DFT results

SnCu2Au2Sb(100) surface (I4mm, tetragonal), 6.2 Å film; PET-MAD-S 1.6 (machine-learned potential); surface energy γ 0.83 J/m^2